Computed values

LAK on r2SCAN geometries predicts that an O atom (bonded to 1 In, 1 Ga and 1 Zn; 3.46 Å from the defect) at an O vacancy holding two H (charge +2; as one H on metal and a hydroxyl; the missing O was bonded to 1 Ga and 2 Zn; nearest metals Ga at 1.8 Å, Zn at 2.5 Å, Zn at 2.8 Å, In at 3.1 Å and Ga at 3.7 Å) in a-InGaZnO4 (low density, 4.75 g/cc) (remark: such values missed their lab check; a learned potential made the glass) has a quadrupole coupling C_Q of ¹⁷O of 4.07 MHz.